MACE-MPA-0+D3(BJ) (machine-learned potential) gives Cu2GaAlO4 in C2/m (remark: without LO-TO splitting) a highest Γ-point phonon frequency of 695 cm⁻¹. PBE predicts that Cs2Rb2Cl3Br in P4mm (+0.8% biaxial strain parallel to (100)) (remark: without LO-TO splitting) has a highest Γ-point phonon frequency of 127 cm⁻¹. PBE predicts that Ga2AlP2As in P3m1 (remark: without LO-TO splitting) has a highest Γ-point phonon frequency of 423 cm⁻¹. SevenNet-l3i5 (machine-learned potential) gives orthorhombic LaCrO3 (remark: not the ground state; without LO-TO splitting) a highest Γ-point phonon frequency of 701 cm⁻¹.